DFT results

According to HSE06 hybrid DFT, PrCo2B2 (space group I4/mmm) has a calculated band gap of 0.0 eV.

According to HSE06+D3(BJ), ordered Sb₂Se₁.₂₅S₀.₂₅Te₁.₅ (space group Cm) has a calculated band gap of 0.5 eV.

At the HSE12 level, the (100) face of TiAgIn (space group C2/m) (slab thickness = 7.1 Å) shows a calculated band gap of 0.0 eV.

At the OFR2 level, Fe2Ir2Mn2AlGa (space group P-4m2) shows a calculated band gap of 0.0 eV.

At the rVV10 level, a freestanding sheet of DySI (space group Pmmn) (layer count 1) (remark: not the ground state; doubtful: the cells may be in different spin or electronic states, so their differences needn't come from the stated change) shows a calculated band gap of 0.0 eV.

According to HSEsol, the (001) face of Pd₅AuAl₆ (space group P2/m) (slab thickness = 13.0 Å) has a calculated band gap of 0.0 eV.

At the BEEF-vdW level, the (101) surface of BaCaPt (space group P4/nmm) (12.2 Å film) shows a calculated band gap of 0.0 eV.

According to r2SCAN+D3(BJ), Sc₈As₃PSe₄ (space group R3̄m) has a calculated band gap of 0.0 eV.